Computed values

With DFT-PBEsol, we obtain for Sn2 Ti1 in I4/mmm, no. 139 a resistivity times mean free path, ρλ (in the basal plane) of 9.032 10⁻¹⁶ Ω m² and a resistivity times mean free path, ρλ (along c) of 10.18 10⁻¹⁶ Ω m². Calculations on calcium titanate-type magnesium aluminium oxide with AM05 (remark: doubtful: it includes the strain energy of another functional's geometry) yield an energy relative to the Fd-3m structure of 93.00 meV/atom. With DFT-PBEsol, we obtain for Ge3 Si1 Ta4 Ti4 in Amm2, no. 38 (under biaxial strain of +1.2% in the (100) plane) a longest distance from Ge to its first shell of neighbours of 2.778 Å and a strain normal to the (100) plane of -0.483 %. With DFT-HSE06, we obtain for Ba2 H2 Se1 in I4/mmm, no. 139 (under biaxial strain of +1% in the (100) plane) a lowest optical phonon at the zone centre (negative if imaginary) of 68.85 cm⁻¹. Calculations on L11 PtCu in R-3m (at 3 GPa) with DFT-HSE06 yield a volume of 13.5 Å³/atom. With DFT-PBEsol, we obtain for Hf1 Ir2 Sc1 in I4/mmm, no. 139 (remark: without LO-TO splitting) a top optical phonon of 272 cm-1. Calculations on RbNaMgSe2 in I-4m2 with PET-OMat-S (machine-learned potential) (remark: without LO-TO splitting) yield a top optical phonon of 266 cm-1. With optPBE-vdW, we obtain for Sb1 Se3 Si1 in R-3, no. 148 a calculated band gap of 0.54 eV.